Within DFT (PBE), WRuO4 [Cmmm] (remark: without LO-TO splitting) is found to have an ω_max(Γ) of 738 cm^-1. the Nb2C (10-10) surface [P-3m1] (film thickness 10.9 Å) was studied in DFT (PBE), where its mean distance to the closest neighbouring atom equals 2.161 Å, its film thickness t from the outermost nuclear positions equals 9.464 Å and its min. internuclear distance equals 2.102 Å. nevskite (BiSe) was studied in rev-vdW-DF2, where its calculated energy gap between occupied and unoccupied states equals 0.000 eV. Ag [R-3m] was studied in revPBE, where its electronic DOS in a window of about ±0.2 eV centered on the Fermi energy equals 0.271 states/eV per atom and its average band velocity magnitude at E_F equals 13.16 10⁵ m/s. A neutral Te interstitial in Mo2SeTe3 [P3m1] (24-atom cell) was studied in DFT-LDA (remark: doubtful: the cells may differ in a second way, such as a distortion that only some of them made, so their differences needn't come from the stated change), where its calculated width of the largest electronic gap close to E_F equals 0.420 eV and its calculated energy gap between occupied and unoccupied states equals 0.420 eV. Zn4TeS3 [P-43m] was studied in DFT (PBEsol), where its mean atomic volume equals 21.7 Å³ per atom. A neutral missing Fe atom (v_Fe) in rhombohedral BiFeO3 [R3c] (30-atom simulation cell) was studied in RPBE, where its calculated width of the largest electronic gap close to E_F equals 0.528 eV and its calculated energy gap between occupied and unoccupied states equals 0.000 eV. A neutral missing N atom (v_N) (next to 2 Ge and 1 Si) in ordered Ge1.5Si1.5N4 [R3] (28-atom simulation cell) was studied in DFT (PBE), where its total magnetic moment per cell equals 1 Bohr magnetons and its largest on-site spin moment equals 0.120 Bohr magnetons. Within WC, the (100) surface of FeB-type HfSi [Pnma] (13.6 Å film) (remark: doubtful: it includes the strain energy of another functional's geometry) is found to have a γ_surf of 2.68 J/m^2. A neutral missing Te atom (v_Te) in wurtzite MgTe (36-atom simulation cell) was studied in HSEsol, where its calculated width of the largest electronic gap close to E_F equals 1.944 eV and its calculated energy gap between occupied and unoccupied states equals 1.944 eV. As measured, undoped MgTe (β, wurtzite, P63mc) has a band gap of 3.49 eV (direct). Within vdW-DF-cx, a neutral missing W atom (v_W) (site 1 of 2) in NaLaW2O8 [C2] (24-atom supercell, referenced to the pure elements) (remark: doubtful: it includes the strain energy of another functional's geometry) is found to have a formation energy of 11.89 eV. Within PET-OMAD-S (machine-learned potential), a neutral missing Ta atom (v_Ta) (site 1 of 2) in ordered Ta0.5Nb0.5N [Cm] (24-atom supercell, referenced to the pure elements) is found to have a formation energy of 2.64 eV. A neutral missing Ga atom (v_Ga) (site 1 of 3) in InGa3Al2N6 [Pm] (24-atom simulation cell) was studied in DFT (PBEsol) (remark: doubtful: two programs disagree under PBEsol), where its total magnetic moment per cell equals 2.999 Bohr magnetons. Within DFT (PBEsol), neutral antisite Ga on the In sublattice (Ga_In) (site 2 of 2) in In2GaSb3 [P3m1] (biaxial ε_∥ = +2% in (0001) ({111} in cubic indices), 24 atoms/cell) (remark: doubtful) is found to have an electronic DOS in a window of about ±0.4 eV centered on the Fermi energy of 0.069 states/eV per atom. Within DFT (PBE), Ta2VB6 [R-3m] is found to have a calculated bandgap energy of 0.00 eV. Within rev-vdW-DF2, TaS2 [R-3m] is found to have an electronic DOS in a window of about ±0.2 eV centered on the Fermi energy of 0.489 states/eV per atom.